Calculated properties

- Mo growth on Mo(110) by thermal ALD with sequential exposures to MoF5 and AlH3(N(CH3)3), doses: 10 Pa for 2 s then 100 Pa for 10 s, with 5 s purges: a mean-field microkinetic model on r2SCAN+rVV10//rev-vdW-DF2 (worse than guessing on published processes) (remark: this model missed its lab check; some by-products' volatility is assumed; saturation is unsure, as dense layers rebuild the surface; unlimited, CVD-like growth from an endless supply of gas, with solid AlN favoured; the co-reactant alone keeps depositing its own metal; the outcome rests on a by-product's vapour pressure, which is very unsure) net Mo growth per cycle (200 °C) 0.37 atoms/nm²